Task: estimate the r2SCAN+rVV10 result for rhombohedral Zn₂AlCr₃S₈ in R3̄m, rhombohedral (remark: doubtful: it includes the strain energy of another functional's geometry).
Answer: enthalpy of formation -1.18 eV/atom

Q: What does DFT-PBE give for cubic Cs₁₂BiSb₃ in Pm3̄m, cubic?
A: The electron effective mass is 0.14 m0.